At the GGA-PBEsol level, a (001) slab of tetragonal WMoSi4 (No. 141) (3.9 Å film) shows a mean nearest-neighbour distance of 2.497 angstrom, a film thickness (nucleus to nucleus) of 2.457 angstrom and a shortest interatomic distance of 2.457 angstrom.
According to GGA-PBEsol, the (001) surface of ZnSn2O5 (Cmcm) (10.3 Å film) has a mean nearest-neighbour distance of 1.990 angstrom, a film thickness (nucleus to nucleus) of 8.645 angstrom and a shortest interatomic distance of 1.890 angstrom.